Computed values

SiHCl3* dissociation to SiCl3* and H* on the Co/Si-terminated CoSi(100) surface at a preadsorbed CO coverage of 3.4 nm⁻², supercell area of 1.17 nm²
functional: optB88-vdW//rev-vdW-DF2
remark: the same calculation in rev-vdW-DF2 missed its lab check on clean surfaces' barriers; an earlier saddle may be higher; the clean surface's value is doubtful
energy of the transition state less that on the clean surface, both relative to the gas: 0.15 eV

(101) surface of α-cristobalite SiO2 with 4.9 Q³ silanols/nm², band of the O-H stretch of weakly hydrogen-bonded OH bonded to Si (one mode per cell) at the reacting site before the step Hf-O-H* + ZnEt2 → Hf-O-ZnEt* + C2H6 (earlier: HfCl4 binds at O-H and loses Cl as HCl, then H2O replaces the grafted group's Cl with OH, releasing HCl (three times)), 1.6 nm² surface cell
functional: rev-vdW-DF2
mean length of the stretching bonds: 0.975 Å

Hf(NH2)F2(ad) → Hf(HF)(NH)F(ad) on HfN(100) (Hf/N-terminated)
functional: RPBE//rev-vdW-DF2
remark: this method puts whole depositions too far uphill
reaction energy (each species adsorbed separately): 2.10 eV

ScAl (space group Pm-3m), neutral Sc vacancy
functional: r2SCAN
remark: not checked against measurements
formation energy (against bulk Sc): 1.25 eV